Computed values

Hf₂₇.₇Si₁₀.₈O₃₀.₈N₃₀.₈ glass
functional: r²SCAN+rVV10
remark: a learned potential made the glass
ρ: 8.16 g cm⁻³

Ge₅Si₂Se₃ glass
functional: r²SCAN+rVV10
remark: a learned potential made the glass
vibrational specific heat (harmonic, T = 100 K): 0.222 J/(g K)
vibrational specific heat (harmonic, T = 150 K): 0.281 J/(g K)
vibrational specific heat (harmonic, T = 200 K): 0.315 J/(g K)
vibrational specific heat (harmonic, T = 250 K): 0.335 J/(g K)
vibrational specific heat (harmonic, T = 300 K): 0.347 J/(g K)
vibrational specific heat (harmonic, T = 400 K): 0.361 J/(g K)